Calculated properties

Within ωB97X-D3(BJ), the gas-phase protolysis NbH3Cp2 + HCl → NbH2Cp2Cl + H2 is found to have a first reactant's reacting Nb–H bond length of 1.74 Å, a Nb-H Mayer BO (reacting bond, reactant 1) of 0.85, a q(Nb) (Hirshfeld, reactant 1) of 0.41 e, a second reactant's reacting H–Cl bond length of 1.28 Å and a Mayer bond order of the second reactant's reacting hydrogen–chlorine bond of 0.99.